DFT results

bond cleavage in HCHO* yielding HCO* and H* on the (111) facet of Rh after preadsorption of 1.9 C5H4Et per nm², periodic surface cell of 1.57 square nanometres by rev-vdW-DF2 => C-H distance in the transition state (breaking bond) 1.44 Å, magnitude of the transition state's imaginary frequency (rigid slab) 511 cm-1, net Bader charge on the adsorbate in the transition state -0.49 e, zero-point correction to the forward barrier -0.12 eV